NaMo6Se8 (space group R-3), at 8 GPa
functional: r²SCAN+rVV10
calculated bandgap: 0.00 eV

TaCuAl₂ (space group I4/mmm, no. 139), +1.12% shear, axes [100] and [001]
functional: optB86b-vdW
calculated bandgap: 0.00 eV

HfSiC₂ (space group P6₃mc, no. 186), under biaxial strain of -0.8% in the (0001) plane
functional: PBE
strain energy Es: 2.110 meV per atom
average in-plane normal stress (+ tensile, − compressive): -2.702 GPa

Cs₂KSbI₆ (space group Fm3̄m, no. 225)
functional: r2SCAN
directional harmonic mean hole mass ⟨1/mh*⟩⁻¹: 3.531 m0

SnGeSb₄Se₈ (space group Cm, no. 8)
functional: PET-OMat-S (machine-learned potential)
cell volume per atom: 29.4 A^3/atom

Ge2BiSb3Te8 (space group Pm), -1.6% biaxial strain in the (001) plane
functional: rev-vdW-DF2
strain energy Es: 3.855 meV per atom
average in-plane normal stress (+ tensile, − compressive): -1.178 GPa

WP (space group P-6m2)
functional: PBEsol
bulk elastic modulus: 259 GPa

SnSi₇ (space group P4̄m2, no. 115)
functional: SCAN
cell volume per atom: 21.5 A^3/atom

NbSSe (space group R3m, no. 160)
functional: rVV10
heat of formation: -0.98 eV atom⁻¹

beta-MgCl₂
functional: PBE+D3(BJ)
VRH shear modulus G: 12.71 GPa
E_VRH: 31.94 GPa
elastic constant C11: 72.99 GPa
elastic constant C12: 18.66 GPa
elastic constant C13: 6.89 GPa

GeTi₃O₈ (space group Cmmm, no. 65)
functional: PBEsol
cell volume per atom: 10.1 A^3/atom

Cd₃HgS₂Se₂ (space group P3m1, no. 156)
functional: RPBE
heat of formation: -0.61 eV atom⁻¹

RuCu3 (space group Cmmm)
functional: PBEsol
crystallographic density Dx: 10.04 g/cc
mean nearest-neighbor separation: 2.471 Å
a-axis lattice constant: 5.226 Å
lattice parameter b: 7.473 Å
lattice constant c: 2.471 Å
average Ru-site bond length (12 nearest neighbors): 2.576 Å

HfTiNbN₃ (space group Imm2, no. 44), +3% shear, axes [010] and [100]
functional: PBEsol
DOS within ~0.2 eV of EF: 0.364 states/eV per atom
strain energy Es: 3.893 meV per atom
τ_shear: 3.956 GPa

RbLaSn₂O₆ (space group P4/mmm, no. 123)
functional: r²SCAN+D3(BJ)
remark: doubtful: it includes the strain energy of another functional's geometry
heat of formation: -2.42 eV atom⁻¹

CoAl (space group R3̄m, no. 166), under biaxial strain of -2% in the (0001) plane
functional: LAK
total magnetic moment per atom: 0.73 μB per atom